Calculated properties

Formula & Case & Method & Remark & Thermodynamic charge-state transition energy (+1/-1) from the valence band top of GaN [eV] \\
\hline
near-interface Si dangling bond (three N neighbours) with an extra S, Si$_{3}$N$_{4}$ on polar-face GaN & 1.0 Å from the N-face GaN (000$\bar{1}$) interface (interface 2) into the amorphous Si$_{3}$N$_{4}$ & HISS & one site in one model; a lower structure may be missing; the passivant also bonds to other atoms; its rebonding leaves an atom further out short of a bond; involves a charge at which the stack's own anions bond to each other; the same calculation in HSE06 missed its lab check & 2.55 \\